Within DFT (r2SCAN), Au3NbSe2Te2 [Cmm2] is found to have a static dielectric constant of 9.
Within DFT (PBEsol), NaLi3Sr2S4 [Cm] (on the lattice of NaLi3Sr2Se4) is found to have a static dielectric constant of 14.
Zn3CdSSe2Te [P1] (-0.8% uniaxial strain along [001]) was studied in DFT (PBEsol) (remark: doubtful), where its static dielectric constant equals 11.
aluminum monoxycarbide [P-4m2] was studied in DFT (PBEsol) (remark: doubtful), where its static dielectric constant equals 12.
Within DFT (r2SCAN), Na2AgF3 [Immm] is found to have a static dielectric constant of 7.
Within DFT (PBEsol), Sr2AlBiO6 [I4/m] (remark: doubtful) is found to have a static dielectric constant of 20.
Mg4Cd2Te5Se [P1] was studied in DFT (r2SCAN), where its static dielectric constant equals 8.
BaSr3Cl4I4 [I4mm] was studied in DFT (PBEsol), where its static dielectric constant equals 10.